Computed values

compound  system  theory  remark  shortest Mo(adsorbate)-W(surface) bond length [angstrom]  shortest O(adsorbate)-W(surface) bond length [angstrom]  shortest Mo(adsorbate)-O(surface) bond length [angstrom]  largest Mo-O bond length change, adsorbed minus free molecule [angstrom]  largest Mo-Cl bond length change, adsorbed minus free molecule [angstrom]
MoO2Cl2 adsorbed on W(110), with half a layer of O in threefold hollows (2×1)  coverage 0.88 per nm², intact  r²SCAN+rVV10  partly dissociated, with a bond stretched by over 18%; at best metastable, as a reacted form is lower in r2SCAN+rVV10  2.65  2.04  2.14  0.435  0.021